First-principles data

* Li2ZnGe(110) slab (space group No. 216), 10.8 Å thick film: PET-MAD-S 1.6 (machine-learned potential) surface energy 0.76 J/m²